Simulation summary

When the (100) surface plane of monoclinic Ni₂Co₃Si₁₀ [C2/m] (11.0 Å film) is calculated with GGA-PBE, the mean distance to the closest neighbouring atom is 2.303 Å, the geometric slab thickness excluding atomic radii is 9.786 Å and the minimum distance between any two atoms is 2.279 Å.

When an isolated sheet of trigonal InPN₂ [P3m1] (1 layer) is calculated with LDA, the density of states N(E) averaged over approximately EF ± 0.2 eV is 0.218 states/eV per atom.

When the (010) surface of MnCoP [Pnma] (5.2 Å film) is calculated with GGA-PBE, the mean distance to the closest neighbouring atom is 2.242 Å, the geometric slab thickness excluding atomic radii is 3.598 Å and the minimum distance between any two atoms is 2.150 Å.

When the (100) surface of CoPtNi [P4/nmm] (5.3 Å film) is calculated with GGA-PBE, the density of states N(E) averaged over approximately EF ± 0.2 eV is 1.400 states/eV per atom, the spin polarisation of the electronic states near the Fermi level is -71.24 % and the max. atomic spin moment ms is 1.907 Bohr magnetons.